DFT results

DFT-r2SCAN run on trigonal BeCd3Mg2Se6 [P3m1] finished: electron effective mass = 0.17 electron masses
PET-OMat-S (machine-learned potential) run on orthorhombic AlCo3Mn2 [Cmmm] finished: formation energy = -0.25 eV per atom
DFT-r2SCAN run on trigonal Cd2SeTe [P3m1], under +4.5% shear between [0001] and [11-20] finished: energy relative to the unstrained cell = 2.405 meV/atom, shear stress = 0.535 GPa
PBEsol+D3 run on Zn3Hg3Se5Te [P3m1] (remark: doubtful: it includes the strain energy of another functional's geometry) finished: formation energy = -0.33 eV per atom
DFT-HSE06 run on AuGe4P2 [C2/m] finished: volume = 19.8 Å³ per atom
SevenNet-l3i5 (machine-learned potential) run on tetragonal CCrNNb [P4/mmm], +2.4% isotropic strain within the (001) plane finished: volume = 10.6 Å³ per atom
DFT (LDA) run on tetragonal HgLiRbSe2 [I-4m2] finished: hole mass (harmonic mean over directions) = 0.225 m_e, shear modulus (Hill average) = 18.05 GPa, Young's modulus (Hill average) = 46.49 GPa, elastic constant C11 = 69.83 GPa, elastic constant C12 = 19.22 GPa
DFT-HSE06 run on NaBaCdSb [P4/nmm] finished: computed band gap = 0.00 eV
DFT-r2SCAN run on tetragonal Fe2NpSi2 [I4/mmm], +4.5% isotropic strain within the (001) plane (remark: doubtful: the cell isn't fully relaxed) finished: density of states within about 0.2 eV of the Fermi level = 0.962 states/eV per atom, spin polarisation near the Fermi level = 42.19 %, largest spin moment on one atom = 3.630 μB, energy relative to the unstrained cell = 114.8 meV/atom, mean in-plane stress, positive in tension = 12.51 GPa
DFT-PBEsol run on orthorhombic Fe3Mn2NiPt2 [Pmm2], under an applied pressure of 9 GPa (remark: not the ground state; doubtful: it relaxed to a cell whose proportions differ from the given one's by over 8%) finished: magnetic moment = 0.82 μB per atom
HSE12s run on cubic Sn3Y [Pm-3m], at the lattice parameters of USn3 finished: density of states within about 0.2 eV of the Fermi level = 0.423 states/eV per atom, mean Fermi velocity = 7.909 10⁵ m/s
PBEsol+DMFT run on tetragonal O5Pb2Ti2 [P4/mmm] finished: computed band gap = 0.00 eV
MACE-MPA-0 (machine-learned potential) run on tetragonal Ag2GaO4 [I4_1/a] finished: lowest optical phonon at the zone centre (negative if imaginary) = -67.09 cm⁻¹
DFT-r2SCAN run on hexagonal CGaHfNb [P-6m2], at the lattice parameters of TiNbGaC finished: elastic constant C33 = 381.2 GPa, elastic constant C44 = 163.5 GPa, Poisson's ratio (Hill average) = 0.265, longitudinal speed of sound in a polycrystal = 6.385 km/s, transverse speed of sound in a polycrystal = 3.611 km/s, elastic Debye temperature = 496.8 K
PET-MAD-S 1.6 (machine-learned potential) run on monoclinic HfIn2MgN4 [P2/m] finished: bulk modulus = 198 GPa
TM run on trigonal AgCo [P3m1], at the lattice parameters of CoCu finished: density of states within about 0.2 eV of the Fermi level = 0.493 states/eV per atom, mean Fermi velocity = 5.208 10⁵ m/s, spin polarisation near the Fermi level = -45.92 %, largest spin moment on one atom = 1.594 μB
DFT-PBEsol run on hexagonal Bi2CdHf6 [P-62m] finished: volume = 22.1 Å³ per atom
DFT-PBEsol run on trigonal Co7NiPt2 [P3m1], under an applied pressure of 20 GPa finished: density of states within about 0.2 eV of the Fermi level = 0.775 states/eV per atom, spin polarisation near the Fermi level = -55.48 %, largest spin moment on one atom = 1.700 μB
MACE-MPA-0 (machine-learned potential) run on monoclinic HfMoN2Zr [Cm] finished: bulk modulus = 233 GPa
PET-MAD-S 1.6 (machine-learned potential) run on GaAl3N2As2 [Cm] finished: volume = 15.8 Å³ per atom
PET-OMAD-S (machine-learned potential) run on InTe [Fm-3m], -2.4% uniaxial strain along [111] finished: energy relative to the unstrained cell = 1.866 meV/atom, uniaxial stress, positive in tension = -0.832 GPa
r²SCAN+rVV10 run on monoclinic Ge2I6Sr [C2/m], +2% biaxial (001) strain at constant perpendicular cell length finished: computed smallest direct gap = 2.615 eV
rVV10 run on Hf2SSe3 [Fmm2] (remark: without LO-TO splitting) finished: highest zone-center phonon = 230 cm⁻¹
PET-MAD-S 1.6 (machine-learned potential) run on tetragonal AuPdZn2 [P4/mmm] (remark: doubtful: it relaxed to a cell whose proportions differ from the given one's by over 8%) finished: shear modulus (Hill average) = 21.25 GPa, Young's modulus (Hill average) = 60.28 GPa, elastic constant C11 = 128.2 GPa, elastic constant C12 = 127.6 GPa, elastic constant C13 = 107.0 GPa, elastic constant C33 = 164.5 GPa